Compound	Space group	Theory	Result
tetragonal BeSnP₂	I-42d	r2SCAN	u_rms,∥c(Be, 298 K) 0.091 Å; rms displacement of Be perpendicular to c at 298 K 0.092 Å; u_rms,∥c(Sn, 298 K) 0.081 Å; rms displacement of Sn perpendicular to c at 298 K 0.080 Å; u_rms,∥c(P, 298 K) 0.080 Å; rms displacement of P perpendicular to c at 298 K 0.080 Å
Sr5Nb4O15	P-3c1	r2SCAN	u_rms,∥c(Sr, 298 K) 0.093 Å; rms displacement of Sr perpendicular to c at 298 K 0.086 Å; u_rms,∥c(Nb, 298 K) 0.059 Å; rms displacement of Nb perpendicular to c at 298 K 0.061 Å; u_rms,∥c(O, 298 K) 0.100 Å; rms displacement of O perpendicular to c at 298 K 0.094 Å
orthorhombic CuAl	Pnma	r2SCAN	u_rms(Cu) along a at 298 K 0.104 Å; u_rms(Cu) along b at 298 K 0.074 Å; u_rms,∥c(Cu, 298 K) 0.082 Å; u_rms(Al) along a at 298 K 0.086 Å; u_rms(Al) along b at 298 K 0.084 Å; u_rms,∥c(Al, 298 K) 0.091 Å
monoclinic MoSeCl₃	C2/c	r2SCAN+U+rVV10	u_rms(Cl) along a at 298 K 0.143 Å; u_rms(Cl) along b at 298 K 0.166 Å; u_rms,∥c(Cl, 298 K) 0.132 Å